Calculated properties

compound, symmetry, case, functional, remark, E_vac − EF [eV]
Cu8GaAl2, "P-1, triclinic", "(100) surface, 10.6 Å thick layer", hybrid DFT (HSE06), -, 4.41
V4AgGaC2, "P-6m2, hexagonal", "(11-20) surface, 5.8 Å thick layer", DFT (r2SCAN), -, 3.84
Sn2S3, -, "Sb incorporated on the S sublattice (2-fold site) in a sheet, 1 in every 18 substituted", rev-vdW-DF2, doubtful, 5.05
V3W5, "P4/mmm, tetragonal", "(110) surface, 4.4 Å thick layer", DFT (PBEsol), -, 4.76
PdCu3, P63/mmc, "(0001) surface, 8.4 Å film", DFT (PBEsol), -, 4.97
MAX-phase Mo2GaC, -, "(10-10) surface, 13.1 Å thick layer", DFT (r2SCAN), -, 4.17
Ca2Cu2Ga, "Immm, orthorhombic", "(100) surface, 8.5 Å thick layer", BLYP, -, 2.76
TaNbN, "P2_1/m, monoclinic", "(010) surface, 9.3 Å thick layer", HSE12, -, 3.48
Cr4Al, -, "(110) film, about 9 Å thick ({310} on the underlying cubic axes), with Mo for the outermost Cr", hybrid DFT (HSE06), -, 3.56
HfTiN2, "R-3m, rhombohedral", "(11-20) surface, 7.7 Å thick layer", DFT (PBEsol), -, 3.19
PtAg5, "P4/mmm, tetragonal", "(110) surface, 6.0 Å thick layer", r2SCAN+SOC, -, 4.48
Hf6Sb2As, "P-62m, hexagonal", "(10-10) surface, 19.4 Å thick layer", DFT (r2SCAN), -, 4.01
Ag4ZnIn2, "C2/m, monoclinic", "(100) surface, 17.4 Å thick layer", BEEF-vdW, -, 4.17
FePt4Pd, P4/mmm, "(110) surface, 3.9 Å film", hybrid DFT (HSE06), doubtful, 5.42
HfAuAl, "P-62m, hexagonal", "(10-10) surface, 17.5 Å thick layer", r2SCAN+D3(BJ)-ATM, -, 3.99
Ta7Mo, "R-3m, rhombohedral", "(11-20) surface, 6.9 Å thick layer", hybrid DFT (HSE06), -, 4.90